HSE06 run on monoclinic AgGaTeS [Cc, #9] finished: calculated lowest direct bandgap = 1.58 eV, calculated band gap with SOC = 1.50 eV, ρ = 5.39 g/cm³, ΔE vs. competing phases = 30 meV per atom
HSE06 run on rhombohedral CdAl₄As₄Se [R3m, #160] finished: calculated lowest direct bandgap = 2.42 eV, calculated band gap with SOC = 2.12 eV
B3LYP run on sulvanite-type copper niobium sulfide finished: calculated lowest direct bandgap = 3.49 eV, calculated band gap with SOC = 3.02 eV, ρ = 3.73 g/cm³, ΔE vs. competing phases = -112 meV per atom
HSE06 run on monoclinic Tm₂MgTiO₆ [P2₁/c, #14] (remark: 4f levels left out) finished: calculated lowest direct bandgap = 5.15 eV
HSE06+D3 run on triclinic As₈Se₃S₉ [P1̄, #2] finished: calculated lowest direct bandgap = 1.60 eV, calculated band gap with SOC = 1.51 eV, ρ = 4.37 g/cm³, ΔE vs. competing phases = 39 meV per atom
HSEsol run on Ti3GeO8 [P2/m] finished: calculated lowest direct bandgap = 3.25 eV, calculated band gap with SOC = 3.25 eV, ρ = 4.84 g/cm³, ΔE vs. competing phases = 21 meV per atom
HSE06 run on orthorhombic PbIn₂O₅ [Cmcm, #63] finished: calculated lowest direct bandgap = 1.74 eV
HSE06 run on monoclinic CdIn₄Sb₄Se [Cm, #8] finished: calculated lowest direct bandgap = 0.38 eV, calculated band gap with SOC = 0.17 eV
HSE06 run on monoclinic Gd₄Si₃S₁₂ [P2₁/c, #14] finished: calculated lowest direct bandgap = 3.32 eV
r²SCAN run on tetragonal Ba₃Sc₂TiO₈ [P4/mmm, #123], spin-paired calculation finished: calculated lowest direct bandgap = 1.92 eV
HSE06 run on rhombohedral LiBiSn₃Te₅ [R3m, #160] finished: calculated lowest direct bandgap = 0.45 eV
HSE06 run on triclinic PtC₆N₄H₁₂Cl₂ [P1̄, #2] finished: calculated lowest direct bandgap = 4.44 eV, calculated band gap with SOC = 4.29 eV
HSE06 run on monoclinic AgMgGaTe₃ [Cc, #9] finished: calculated lowest direct bandgap = 1.63 eV, calculated band gap with SOC = 1.45 eV
HSE06 run on cubic Ca₆Sn₂O [Fm3̄m, #225] finished: calculated lowest direct bandgap = 0.77 eV
r2SCAN+U+rVV10 run on triclinic LiMnO(AsO₄) [P1̄, #2] finished: calculated lowest direct bandgap = 1.69 eV, calculated band gap with SOC = 1.62 eV
r2SCAN+U+rVV10 run on monoclinic CuMnO₂ finished: calculated lowest direct bandgap = 1.38 eV